Calculated properties

[r²SCAN+rVV10] MgF2(110), ligand transfer F* + Al(CH3)3 → CH3* + AlF(CH3)2, which hands CH3 to a top Mg atom (originally bonded to 5 F; already with 1 CH3 in place of as many F), 1.58 nm² cell (remark: the product has a lower form): zero-point correction to the reaction energy (from the separated reactants to the separated products) = -0.03 eV
[r²SCAN+rVV10] amorphous Hf2Si2O5N2, reaction Hf-O + HBr → Hf-Br + H-O of one molecule with one Hf-O bond, at one 1.97 Å bond picked as typical, with the attacked Hf bonded to 4 O and 2 N, and the leaving O to 2 Hf at an angle of 132° to the bond (remark: a learned potential made the glass; other bonds change too; the molecule falls apart with no barrier; the attacked bond doesn't fully break): zero-point correction to the reaction energy (from the free gas and the empty glass) = 0.16 eV
[r²SCAN+rVV10] Si(110) with a monolayer of H (one on each outermost Si atom), etch step (*Si)SiH3 + *Si-H → *Si-*Si + SiH4(g) (SiH4 leaving, with a neighbour's H; once the site has reacted with 2 H2), simulation cell of 1.25 nm² (remark: may include the relief of strain in an etched pit): zero-point correction to the reaction energy (to the separated products) = -0.09 eV